Calculated properties

RuFe (Pm-3m), (110) surface plane, slab thickness = 4.2 Å; CHGNet 0.3.0 (machine-learned potential); surface energy per unit area: 1.3 J/m2